formula	space group	case	expt.	method	result
CuInS2	Pna21	(010) surface, 11.6 Å film	CuInS2 (chalcopyrite, I-42d): electron affinity = 4.04 eV	OFR2	CBM depth below vacuum 4.30 eV
CoNi4Pd4	No. 139	-	-	PET-OMat-S (machine-learned potential)	Hill-averaged shear modulus GH 66.98 GPa; VRH Young's modulus 177.9 GPa; C11 268.0 GPa; C12 99.23 GPa; C13 148.8 GPa; C33 222.1 GPa
Cr3GaHfSe8	R3m	-	-	hybrid DFT (HSE06)	calculated widest DOS gap near the Fermi level EF 0.604 eV; calculated energy gap between occupied and unoccupied states 0.604 eV; largest local magnetic moment (spin contribution) 3.118 Bohr magnetons
Ga5IrTi	No. 123	-	-	DFT-PBEsol	C33 190.7 GPa; C44 45.72 GPa; Hill-averaged Poisson ratio 0.346